{"formula": "Pb (100) [Fm3̄m]/TiSi₂ (010) [Fddd] junction", "xc": "r2SCAN+rVV10", "work of separation [J/m^2]": 1.44, "closest atomic contact across the interface [Å]": 2.81, "ΔΦ (Pb relative to TiSi₂) [eV]": -0.522}
{"formula": "TiSi₂ (021) [Cmcm]/PrBr₃ (101̄0) [P6₃/m] junction", "xc": "r2SCAN+rVV10", "remark": "this method failed a lab check: work of separation", "work of separation [J/m^2]": 0.175}
{"formula": "Pbcn MgTe2O5(001) on F-43m InP(110)", "xc": "r2SCAN+rVV10 with HSE06 band edges", "valence band discontinuity ΔEv (positive if higher in MgTe₂O₅) [eV]": -0.184, "conduction band discontinuity ΔEc (positive if higher in MgTe₂O₅) [eV]": 1.71}
{"formula": "C (100) [Fd3̄m]/Si (100) [Fd3̄m] heterostructure, fit 3", "xc": "r2SCAN+rVV10 with HSE06 band edges", "valence band discontinuity ΔEv (positive if higher in C) [eV]": -0.561, "conduction band discontinuity ΔEc (positive if higher in C) [eV]": 3.63, "experiment": "C on Si: Schottky barrier for holes 0.45 eV (298 K, mechanically exfoliated graphene contact, p-type Si, approximate), Schottky barrier for electrons 0.52 eV (single crystal, graphene contact on flat n-type Si, zero bias, ideality factor 3.9, interfacial insulating layer likely, Richardson plot)"}
{"formula": "Pnnm RuSb2(010) on Pbcn MgNb2O6(100)", "xc": "r2SCAN+rVV10 with HSE06 band edges", "valence band discontinuity ΔEv (positive if higher in RuSb₂) [eV]": 2.80, "conduction band discontinuity ΔEc (positive if higher in RuSb₂) [eV]": -1.86}
{"formula": "GaN (0001)A [P6₃mc]/GaSe (0001) [P6̄m2] heterostructure", "xc": "r2SCAN+rVV10 with HSE06 band edges", "valence band discontinuity ΔEv (positive if higher in GaN) [eV]": -2.27, "conduction band discontinuity ΔEc (positive if higher in GaN) [eV]": -0.850}
{"formula": "Al (110) [Fm3̄m]/RbNdSe₂ (101̄4) [R3̄m] junction", "xc": "r2SCAN+rVV10", "remark": "this method failed a lab check: work of separation", "work of separation [J/m^2]": 0.564}
{"formula": "P-4m2 AlGaAs2(100) [zincblende (110)] on Fm-3m Mg2Ge(111)", "xc": "r2SCAN+rVV10", "work of separation [J/m^2]": 0.756, "closest atomic contact across the interface [Å]": 2.51, "interfacial dipole [eV]": 1.55}
{"formula": "Fd-3m NdMg2(111) on Fd-3m HfMo2(111)", "xc": "r2SCAN+rVV10", "work of separation [J/m^2]": 3.36, "closest atomic contact across the interface [Å]": 2.77, "ΔΦ (NdMg₂ relative to HfMo₂) [eV]": -1.48}
{"formula": "PtGe (011) [Pnma]/MgTe₂O₅ (010) [Pbcn] junction", "xc": "r2SCAN+rVV10", "remark": "this method failed a lab check: work of separation", "work of separation [J/m^2]": 0.682}
{"formula": "CoPt (001) [P4/mmm]/BaO₂ (001) [I4/mmm] junction", "xc": "r2SCAN+rVV10", "closest atomic contact across the interface [Å]": 1.83, "interfacial dipole [eV]": -0.354}
{"formula": "InGaO₃ (101̄2) [P6₃/mmc]/SrTe (100) [Fm3̄m] heterostructure", "xc": "r2SCAN+rVV10 with HSE06 band edges", "valence band discontinuity ΔEv (positive if higher in InGaO₃) [eV]": -3.24, "conduction band discontinuity ΔEc (positive if higher in InGaO₃) [eV]": -2.14}